Computed values

| compound | symmetry | system | functional | remark | result |
|---|---|---|---|---|---|
| tetragonal NbAs | I4_1md | - | MACE-MPA-0 (machine-learned potential) | - | elastic constant C44 93.50 GPa |
| orthorhombic SrFePt | Imma | - | PET-OMat-S (machine-learned potential) | - | lowest optical phonon at the zone centre (negative if imaginary) 68.26 cm⁻¹ |
| rhombohedral KNbO3 | R3m | -0.8% biaxial strain parallel to (0001) | GW (G0W0@PBE) | - | calculated band gap 3.77 eV |
| tetragonal Ba2TiSnO6 | P4/mmm | +3% biaxial strain parallel to (001) | rigid-ion Morse (force field) | - | volume 13.9 Å³/atom |
| monoclinic Mn2P2O7 | P2_1/c | +1.6% biaxial strain parallel to (001) | HSE06 | not the ground state | calculated band gap 4.58 eV |
| monoclinic TaNbO5 | Pm | uniaxial [001] strain of +2% | PBEsol | - | hole mass (harmonic mean over directions) 1.823 m_e |
| rhombohedral Pb3Ge3WO12 | R3 | - | rSCAN | doubtful: it includes the strain energy of another functional's geometry | energy of formation -1.74 eV/atom |
| GeSi3 | Pmn21 | - | HSE06@PBE | - | calculated band gap 1.08 eV |
| trigonal Ti2Mo2CN3 | P3m1 | - | rev-vdW-DF2 | doubtful | density of states within about 0.2 eV of the Fermi level 0.635 states/eV per atom; spin polarisation near the Fermi level -10.75 %; largest spin moment on one atom 0.381 μB |
| monoclinic Si2CGe | Cm | uniaxial [100] strain of -1.2% | PBEsol | - | density of states within about 0.4 eV of the Fermi level 0.154 states/eV per atom; energy relative to the unstrained cell 1.383 meV/atom; uniaxial stress, positive in tension -2.477 GPa |
| Sc2TiSiO7 | Cm | -2.4% biaxial strain in the (001) plane | PBE | - | volume 12.3 Å³/atom |
| PbSi5 | C2/m | +3% biaxial strain in the (010) plane, other dimensions held | PBEsol | - | mean distance to the nearest neighbour 2.433 Å; shortest distance from Pb to its first shell of neighbours 2.660 Å; longest distance from Pb to its first shell of neighbours 2.720 Å |